Simulation summary

Na3Bi2ScSe6 (space group C2/m) by r2SCAN+rVV10 -> formation energy per atom -1.18 eV atom⁻¹
Ba5P9 (space group Fdd2) by r2SCAN+rVV10 -> ħω_p 1.05 eV, vF,rms 2.55 ×10⁵ m/s, ρλ 121 ×10⁻¹⁶ Ω m², ωp,min 0.72 eV, maximum Drude plasma frequency 1.26 eV, electrical resistivity times electron mean free path (ρ·λ) for transport along the best axis 88.4 ×10⁻¹⁶ Ω m²
Sr2Au4Ga3Bi (space group No. 115) by DFT (r2SCAN) -> average Bader charge of Sr 1.46 e, average Bader charge of Au -0.99 e, average Bader charge of Ga 0.32 e, average Bader charge of Bi 0.07 e
BaZrSe3 (space group No. 62) by r2SCAN+rVV10 -> formation energy per atom -1.96 eV atom⁻¹